Computed values

| formula | space group | case | method | result |
|---|---|---|---|---|
| MnCrP₂O₈ | P2₁/m | temperature: 600 K | r²SCAN+U | phonon thermal conductivity along the a axis 4.9 W/m-K; κL along b 5.0 W/m-K; c-axis phonon thermal conductivity kph 5.0 W/m-K |
| SrMnSeO6 | P312 | - | r²SCAN+U | net magnetic moment μ 0.00 Bohr magnetons per atom |